Relaxed structures from a DFT study of Ga on In's site at the In core of the 30° Shockley partial in InP (F-43m)

They can include metastable forms and reference structures, such as a clean host or a free molecule. Learned potentials proposed many of the starting structures, and made any amorphous part.

The defect in the dipole's cell (GaIn287P288), relaxed in r2SCAN:
576
Lattice="22.3452 -20.4671 0.9988 21.172 20.4671 -0.9253 0 0 16.707" pbc="T T T"
P 13.006 9.791 -0.406
In 27.549 7.217 -0.257
P 27.513 9.774 -0.257
In 15.435 10.634 -0.275
In 29.911 10.634 -0.341
P 17.895 6.389 -0.227
P 25.143 6.373 -0.197
In 20.315 7.227 -0.192
P 20.284 9.783 -0.207
In 22.698 10.628 -0.202
P 15.466 13.196 -0.249
P 22.699 13.185 -0.161
In 17.89 14.044 -0.171
In 25.105 14.034 -0.197
In 25.228 3.817 -0.137
P 17.964 16.601 -0.075
P 25.13 16.59 -0.112
In 20.387 17.47 -0.054
In 15.86 0.442 0.034
In 22.943 0.414 0.023
P 13.523 -0.481 0.14
In 28.011 -2.957 0.233
In 13.549 -3.037 0.294
P 30.529 -7.227 0.391
P 32.976 -3.741 0.367
In 11.177 -6.572 0.485
In 32.95 -6.321 0.483
P 11.227 -4.055 0.495
P 8.739 -7.291 0.621
In 6.347 -3.009 0.74
In 35.413 -2.919 0.849
P 6.394 -0.444 0.875
In 4.059 0.469 0.996
P 42.961 -0.439 1.103
In 40.566 0.425 1.17
P 4.405 3.004 1.248
P 35.61 -0.385 1.278
In 6.858 3.834 1.307
P 6.921 6.39 1.422
In 35.888 3.885 1.497
P 9.976 -0.64 1.633
P 33.454 3.171 1.572
P 35.967 6.435 1.56
In 9.36 7.208 1.617
P 11.893 2.921 1.718
In 31.159 7.248 1.679
P 31.137 9.801 1.718
In 11.795 10.675 1.664
In 14.304 3.827 1.844
P 14.245 6.384 1.764
P 28.764 6.385 1.823
P 16.653 9.788 1.824
In 26.312 10.624 1.838
P 26.461 2.975 1.943
In 28.869 3.827 1.859
P 21.526 6.376 1.903
In 16.67 7.23 1.851
In 23.938 7.222 1.892
P 23.904 9.779 1.883
In 19.075 10.634 1.881
P 19.091 13.192 1.921
P 26.305 13.181 1.876
In 21.506 14.045 1.937
P 31.267 -0.451 1.975
P 19.188 2.976 1.953
In 21.603 3.821 1.967
P 21.565 16.603 2.031
In 23.976 17.468 2.002
P 24.183 -0.437 2.107
In 12.245 0.41 2.143
In 19.349 0.426 2.133
In 26.584 0.42 2.067
P 16.948 -0.428 2.184
P 19.523 -17.482 2.3
In 21.93 -16.619 2.253
P 22.004 -14.061 2.336
In 24.42 -13.21 2.342
In 21.996 -6.391 2.339
P 21.932 -3.835 2.262
In 17.102 -2.982 2.299
In 24.347 -2.989 2.269
In 33.495 0.71 2.294
In 17.196 -13.194 2.397
P 24.445 -10.65 2.372
P 17.199 -10.64 2.427
In 19.608 -9.794 2.375
In 26.865 -9.804 2.416
P 19.584 -7.238 2.358
P 26.858 -7.245 2.384
In 14.751 -6.41 2.447
P 14.709 -3.851 2.408
P 29.236 -3.833 2.355
In 31.657 -2.948 2.391
In 29.279 -6.391 2.459
In 9.963 -3.106 2.478
P 31.727 -10.684 2.561
In 12.373 -9.829 2.564
P 12.357 -7.277 2.608
P 34.164 -7.217 2.6
In 7.534 -6.441 2.717
In 36.597 -6.394 2.827
P 7.56 -3.888 2.778
In 7.825 0.429 2.805
P 36.656 -3.834 2.919
In 39.103 -3.005 3.019
P 2.973 -0.439 3.104
P 39.363 -0.456 3.238
In 0.583 0.436 3.165
In 36.971 0.377 3.347
P 8.134 2.929 3.379
P 37.065 2.963 3.556
In 10.593 3.726 3.746
P 10.585 6.31 3.728
In 34.774 7.268 3.665
In 32.377 3.987 3.763
P 32.346 6.515 3.791
In 13.002 7.215 3.834
P 13.006 9.788 3.773
In 29.933 10.639 3.82
In 27.56 7.233 3.914
P 27.527 9.789 3.916
In 15.431 10.641 3.903
P 15.454 13.204 3.93
P 15.528 2.971 3.97
P 30.038 2.966 3.955
In 17.957 3.818 4.026
In 25.238 3.822 4.026
P 17.889 6.375 3.951
P 25.155 6.378 3.976
In 20.309 7.223 3.986
P 20.287 9.781 3.97
In 22.702 10.633 3.975
P 22.715 13.193 4.014
In 17.88 14.044 4.011
In 25.125 14.05 3.979
In 30.123 0.387 4.101
P 22.83 2.973 4.059
P 17.941 16.602 4.115
P 25.191 16.613 4.062
In 20.362 17.466 4.128
P 27.733 -0.451 4.195
P 20.587 -0.435 4.207
In 15.662 0.425 4.236
In 22.983 0.421 4.187
P 23.126 -17.473 4.339
In 25.547 -16.612 4.343
In 20.723 -2.988 4.345
In 18.292 -16.63 4.389
P 25.627 -14.055 4.435
In 20.792 -13.211 4.43
P 23.208 -7.243 4.435
In 18.379 -6.394 4.449
P 18.321 -3.839 4.38
P 25.566 -3.845 4.377
In 27.986 -2.993 4.418
P 13.222 -0.437 4.369
P 18.384 -14.067 4.473
In 28.052 -13.208 4.501
P 20.81 -10.65 4.462
P 28.091 -10.645 4.517
In 16.001 -9.8 4.527
In 23.225 -9.801 4.457
P 15.976 -7.247 4.519
In 25.628 -6.401 4.462
P 32.991 -3.729 4.54
In 13.476 -2.989 4.475
P 13.602 -10.656 4.622
In 30.518 -9.794 4.629
P 30.533 -7.221 4.567
In 11.115 -6.365 4.67
In 32.953 -6.312 4.658
P 11.059 -3.772 4.688
P 8.736 -7.27 4.792
In 6.435 -3.001 4.908
In 35.454 -2.965 5.021
P 6.738 -0.44 4.999
In 4.292 0.427 5.138
In 33.595 0.681 5.102
P 42.875 -0.441 5.294
In 40.483 0.429 5.374
P 4.442 2.982 5.415
P 35.827 -0.465 5.479
In 6.881 3.817 5.465
P 6.932 6.38 5.584
In 35.946 3.9 5.677
P 35.978 6.448 5.742
P 33.554 3.126 5.843
In 9.364 7.208 5.786
In 11.795 10.677 5.839
P 11.842 2.887 5.926
P 14.231 6.361 5.945
In 31.141 7.295 5.898
P 31.129 9.838 5.91
In 14.276 3.796 6.033
In 28.821 3.83 6.024
P 28.759 6.389 5.998
In 16.659 7.219 6.027
P 16.649 9.78 5.997
In 26.314 10.618 6.014
P 19.197 2.976 6.125
P 26.424 2.97 6.128
In 21.612 3.821 6.139
P 21.53 6.376 6.077
In 23.942 7.219 6.064
P 23.905 9.775 6.058
In 19.072 10.628 6.056
P 19.094 13.187 6.093
P 26.301 13.173 6.058
In 21.509 14.045 6.108
P 31.482 -0.374 6.171
P 21.573 16.604 6.195
In 23.983 17.478 6.159
P 16.971 -0.436 6.281
P 24.154 -0.444 6.302
In 19.366 0.426 6.267
In 26.546 0.416 6.273
In 21.908 -16.616 6.429
P 21.927 -3.838 6.449
P 19.495 -17.478 6.471
P 21.996 -14.058 6.513
In 24.411 -13.2 6.52
P 24.445 -10.642 6.548
P 19.582 -7.236 6.543
In 21.994 -6.393 6.521
P 14.711 -3.857 6.535
P 29.263 -3.812 6.528
In 17.103 -2.988 6.455
In 24.34 -2.994 6.451
In 17.207 -13.187 6.575
P 17.204 -10.633 6.612
In 19.612 -9.792 6.557
In 26.868 -9.796 6.596
P 26.867 -7.235 6.561
In 14.759 -6.412 6.605
In 29.292 -6.375 6.635
In 31.685 -2.899 6.565
In 12.104 0.402 6.564
P 31.728 -10.685 6.735
In 12.376 -9.826 6.703
P 12.361 -7.277 6.698
P 34.16 -7.216 6.776
In 7.531 -6.46 6.902
In 9.928 -3.106 6.918
In 36.593 -6.396 7.019
P 7.53 -3.911 6.997
P 36.641 -3.838 7.131
In 39.081 -2.99 7.209
P 3.001 -0.426 7.191
In 7.682 0.446 7.233
In 0.604 0.437 7.28
P 39.296 -0.437 7.463
In 36.9 0.457 7.609
P 8.09 2.966 7.581
P 9.932 -0.631 7.743
P 37.086 3.012 7.766
In 34.762 7.284 7.842
In 10.561 3.746 7.942
P 10.575 6.324 7.907
P 13.006 9.792 7.948
In 32.368 3.911 7.955
P 32.353 6.463 7.961
In 12.997 7.219 8.011
In 29.91 10.638 8.013
P 15.56 2.977 8.143
P 30.004 3.002 8.125
P 17.897 6.389 8.126
In 27.552 7.216 8.096
P 20.287 9.782 8.147
P 27.515 9.773 8.096
In 15.434 10.635 8.079
P 15.465 13.197 8.106
In 30.194 0.455 8.209
P 22.816 2.967 8.243
In 17.976 3.837 8.197
In 25.223 3.817 8.216
P 25.145 6.372 8.157
In 20.317 7.226 8.161
In 22.701 10.627 8.151
P 22.701 13.184 8.191
In 17.89 14.045 8.183
In 25.107 14.033 8.156
P 25.131 16.589 8.24
P 27.797 -0.432 8.343
P 17.962 16.603 8.278
In 20.385 17.471 8.3
P 20.537 -0.432 8.393
In 15.862 0.443 8.388
In 22.943 0.413 8.376
P 23.126 -17.473 8.503
In 25.552 -16.615 8.501
In 20.704 -2.984 8.523
P 13.524 -0.48 8.494
In 18.319 -16.619 8.585
P 25.629 -14.058 8.6
In 20.797 -13.205 8.611
P 20.818 -10.646 8.641
In 23.231 -9.797 8.636
P 23.217 -7.24 8.612
In 18.364 -6.389 8.629
In 25.635 -6.393 8.637
P 18.296 -3.832 8.559
P 25.58 -3.837 8.552
In 13.55 -3.036 8.648
In 28 -2.978 8.587
P 18.39 -14.058 8.654
In 28.058 -13.222 8.668
P 28.091 -10.656 8.691
In 15.986 -9.793 8.705
P 15.956 -7.236 8.701
P 30.529 -7.227 8.745
P 32.974 -3.738 8.72
P 13.576 -10.627 8.801
In 30.517 -9.8 8.804
In 11.179 -6.571 8.839
In 32.948 -6.317 8.836
P 11.228 -4.054 8.849
P 8.74 -7.287 8.974
In 6.349 -3.012 9.093
In 35.411 -2.918 9.208
P 6.394 -0.446 9.228
In 4.06 0.467 9.349
P 42.954 -0.437 9.456
In 40.556 0.427 9.523
P 35.604 -0.385 9.646
P 4.405 3.003 9.6
In 6.857 3.834 9.659
P 6.921 6.39 9.775
In 35.918 3.89 9.881
P 35.969 6.441 9.913
P 9.977 -0.641 9.987
In 9.359 7.208 9.97
In 11.795 10.676 10.018
P 11.894 2.922 10.072
P 33.51 3.151 10.067
P 14.245 6.384 10.117
In 31.147 7.284 10.058
P 31.132 9.83 10.086
In 14.305 3.827 10.197
In 28.831 3.824 10.238
P 28.764 6.385 10.179
In 16.671 7.23 10.204
In 23.94 7.221 10.247
P 16.654 9.788 10.177
P 23.906 9.778 10.237
In 19.075 10.634 10.234
In 26.315 10.624 10.193
P 26.307 13.18 10.23
P 31.276 -0.447 10.338
P 19.191 2.977 10.308
P 26.432 2.969 10.309
In 21.607 3.821 10.325
P 21.527 6.376 10.258
P 19.092 13.192 10.273
In 21.507 14.045 10.289
In 26.581 0.415 10.421
P 21.566 16.603 10.383
In 23.977 17.468 10.355
P 16.949 -0.426 10.539
P 24.179 -0.441 10.461
In 12.245 0.41 10.496
In 19.35 0.427 10.488
In 21.922 -16.62 10.608
P 21.93 -3.837 10.616
In 24.344 -2.992 10.623
P 19.512 -17.48 10.661
P 22.002 -14.062 10.691
In 24.418 -13.211 10.696
P 24.444 -10.652 10.726
In 19.61 -9.793 10.73
P 19.584 -7.237 10.712
P 26.857 -7.247 10.738
In 21.996 -6.392 10.693
P 29.235 -3.836 10.709
In 17.104 -2.98 10.653
In 31.654 -2.947 10.747
In 33.506 0.69 10.72
In 17.199 -13.191 10.752
P 17.202 -10.637 10.781
In 26.865 -9.806 10.771
In 14.753 -6.405 10.803
In 29.279 -6.393 10.813
P 14.71 -3.847 10.763
In 9.964 -3.107 10.832
P 31.727 -10.684 10.915
In 12.376 -9.821 10.922
P 12.358 -7.27 10.964
P 34.163 -7.216 10.953
In 7.537 -6.445 11.075
P 7.562 -3.891 11.132
In 36.596 -6.392 11.182
In 7.825 0.428 11.158
P 36.653 -3.832 11.277
In 39.101 -3.004 11.373
P 2.973 -0.439 11.456
In 0.583 0.436 11.516
P 39.36 -0.455 11.596
In 36.969 0.38 11.714
P 8.135 2.929 11.731
P 37.064 2.964 11.951
In 34.773 7.267 12.02
In 10.593 3.726 12.099
P 10.585 6.31 12.081
P 13.006 9.789 12.125
In 32.374 3.988 12.209
P 32.344 6.515 12.152
In 13.002 7.215 12.187
In 29.933 10.639 12.196
P 15.528 2.971 12.323
P 30.033 2.964 12.315
P 17.889 6.375 12.305
P 25.155 6.377 12.333
In 20.309 7.222 12.34
In 27.559 7.234 12.27
P 20.287 9.781 12.323
P 27.526 9.79 12.273
In 15.431 10.64 12.255
In 22.702 10.632 12.328
P 15.455 13.204 12.282
In 25.125 14.05 12.332
P 22.831 2.972 12.421
In 17.957 3.818 12.38
In 25.24 3.821 12.401
P 22.715 13.193 12.367
In 17.881 14.044 12.364
P 25.191 16.613 12.415
P 27.73 -0.453 12.55
In 22.983 0.42 12.542
In 30.119 0.385 12.459
P 17.943 16.601 12.466
In 20.364 17.465 12.481
P 20.587 -0.436 12.561
In 15.661 0.425 12.59
P 23.127 -17.474 12.691
In 25.548 -16.612 12.695
P 18.32 -3.84 12.734
P 25.564 -3.847 12.731
In 20.723 -2.988 12.7
P 13.221 -0.436 12.723
In 18.291 -16.63 12.762
P 18.383 -14.066 12.829
P 25.627 -14.055 12.788
In 20.792 -13.211 12.785
P 20.81 -10.65 12.817
In 23.225 -9.801 12.811
P 23.207 -7.243 12.79
In 18.379 -6.394 12.803
In 25.627 -6.402 12.815
In 13.476 -2.988 12.83
In 27.984 -2.994 12.771
In 28.052 -13.208 12.855
P 28.091 -10.646 12.871
In 16.001 -9.8 12.881
P 15.976 -7.248 12.873
P 30.533 -7.221 12.922
P 32.989 -3.728 12.896
P 13.602 -10.656 12.977
In 30.518 -9.794 12.983
In 11.115 -6.365 13.027
In 32.953 -6.311 13.012
P 11.059 -3.772 13.044
P 8.736 -7.27 13.155
In 6.435 -3.002 13.261
In 35.45 -2.957 13.378
P 6.739 -0.441 13.352
In 4.293 0.427 13.491
In 33.576 0.708 13.531
P 42.881 -0.443 13.646
In 40.491 0.429 13.726
P 35.817 -0.455 13.845
P 4.444 2.982 13.766
In 6.882 3.817 13.817
P 6.933 6.38 13.938
In 35.902 3.893 14.064
P 35.972 6.44 14.096
In 9.364 7.208 14.139
In 11.795 10.676 14.193
P 11.842 2.887 14.279
P 33.488 3.151 14.346
P 14.23 6.361 14.298
In 31.152 7.259 14.277
P 31.135 9.809 14.279
In 14.275 3.796 14.386
In 28.857 3.834 14.402
P 21.528 6.376 14.432
P 28.757 6.39 14.353
In 16.658 7.218 14.38
In 23.94 7.22 14.419
P 16.649 9.779 14.35
P 23.902 9.776 14.412
In 19.072 10.627 14.409
In 26.311 10.619 14.369
P 19.094 13.186 14.445
P 26.299 13.174 14.412
P 31.464 -0.386 14.533
P 19.195 2.975 14.481
P 26.452 2.975 14.495
In 21.609 3.821 14.497
In 21.509 14.044 14.46
P 21.574 16.603 14.548
In 23.983 17.477 14.512
P 16.97 -0.438 14.635
In 19.365 0.425 14.622
In 26.547 0.42 14.628
P 24.156 -0.442 14.656
P 19.507 -17.48 14.83
In 21.917 -16.615 14.783
P 21.928 -3.838 14.803
In 17.102 -2.99 14.809
In 24.342 -2.992 14.806
P 21.998 -14.057 14.867
In 17.202 -13.193 14.93
In 24.413 -13.199 14.874
P 24.445 -10.641 14.902
In 19.608 -9.794 14.912
P 19.581 -7.238 14.897
P 26.866 -7.235 14.915
In 21.994 -6.393 14.875
P 14.71 -3.861 14.889
P 29.259 -3.813 14.882
In 31.682 -2.908 14.923
In 12.103 0.402 14.918
P 17.2 -10.639 14.966
In 26.868 -9.795 14.951
In 14.757 -6.417 14.96
In 29.29 -6.376 14.99
P 31.729 -10.685 15.089
In 12.374 -9.835 15.059
P 12.359 -7.284 15.054
P 34.161 -7.217 15.129
In 7.528 -6.457 15.26
In 9.927 -3.104 15.272
In 36.594 -6.396 15.371
P 7.529 -3.908 15.353
P 36.644 -3.838 15.481
P 3.005 -0.427 15.545
In 39.085 -2.993 15.561
In 0.608 0.436 15.633
In 7.681 0.446 15.585
P 39.311 -0.442 15.816
P 8.09 2.966 15.934
In 36.92 0.451 15.96
P 9.932 -0.63 16.097
P 37.097 3.006 16.118
In 34.736 7.24 16.196
In 10.561 3.746 16.296
Ga 32.369 3.91 16.324
P 10.575 6.324 16.261
P 32.352 6.308 16.314
In 12.997 7.219 16.364
P 15.557 2.976 16.496
P 30.147 3.06 16.472
In 30.212 0.494 16.562
P 22.82 2.967 16.597
In 17.972 3.837 16.551
P 20.537 -0.434 16.746
P 27.814 -0.406 16.696
P 23.134 -17.474 16.857
In 18.325 -16.618 16.936
In 25.557 -16.615 16.854
P 18.294 -3.838 16.913
P 25.589 -3.825 16.906
In 20.702 -2.987 16.877
P 18.392 -14.058 17.008
P 25.631 -14.057 16.954
In 20.798 -13.204 16.964
In 28.059 -13.221 17.021
P 28.091 -10.656 17.045
P 20.819 -10.645 16.994
In 23.233 -9.794 16.99
P 23.22 -7.235 16.966
In 18.358 -6.397 16.982
In 25.639 -6.385 16.991
In 15.971 -9.813 17.059
P 15.95 -7.251 17.054
P 13.561 -10.662 17.154
In 30.517 -9.8 17.158
